First-principles data

rSCAN run on (001)-oriented NaAsS2 surface (C2/c), film thickness 8.2 Å finished: ionization energy = 5.17 eV
PBEsol run on Pt3In2 (P63/mmc), ruthenium-for-indium substitution (RuIn) (site 3 of 3), substitution level 1/16 finished: density of states within about 0.4 eV of the Fermi level = 0.336 states/eV per atom, spin polarisation near the Fermi level = -7.57 %, net spin moment of the cell = 2.407 μB, largest spin moment on one atom = 1.563 μB
PBEsol run on (10-10)-oriented Mg3ZrCu4 surface (R-3m), film thickness 5.1 Å (remark: doubtful: the cells may differ in a second way, such as a distortion that only some of them made, so their differences needn't come from the stated change) finished: surface energy = 1.31 J/m²
r2SCAN+D3(BJ) run on CsYIn2Br6 (R3), neutral yttrium on the indium site (YIn) (site 2 of 2), supercell of 30 atoms finished: net spin moment of the cell = 2 μB, largest spin moment on one atom = 0.507 μB
r2SCAN run on (11-20)-oriented ordered Cd0.25Zn0.75Se0.75Te0.25 surface (P3m1), film thickness 4.1 Å finished: electron affinity = 3.13 eV
r2SCAN+SOC run on In2Al2N3P (Pm), arsenic-for-nitrogen substitution (AsN) (site 1 of 3), substitution level 1/12 (remark: doubtful: it includes the strain energy of another functional's geometry) finished: substitution energy = 0.08 eV
r2SCAN run on Ca2Pt3PdAl4 (P-4m2), neutral Pt vacancy (5-fold site), 30-atom cell, from the pure elements finished: formation energy = 3.41 eV
PBEsol run on (10-11)-oriented ScFe6Ge6 surface (P6/mmm), film thickness 11.3 Å (remark: not the ground state) finished: density of states within about 0.2 eV of the Fermi level = 0.847 states/eV per atom, spin polarisation near the Fermi level = -29.59 %, largest spin moment on one atom = 1.968 μB
PBEsol run on (010)-oriented Ta5Sn surface (Cmmm), film thickness 20.5 Å finished: surface energy = 3.17 J/m²
PBEsol run on (100)-oriented TaNbNi surface (Fddd), film thickness 7.5 Å finished: theoretical band gap = 0.00 eV
r2SCAN run on Hf6CN (P-31c), neutral H interstitial, 32-atom cell finished: largest shift of a host atom = 0.019 Å
PBEsol+DMFT run on Lu2Ni2In, slab cut parallel to the (100) plane, thickness ~7 Å, La replacing the outermost Lu atoms finished: largest lasting moment of a d shell in the paramagnet = 0.039 μB, largest instantaneous moment of a d shell = 1.013 μB, mass enhancement of the quasiparticles = 1.099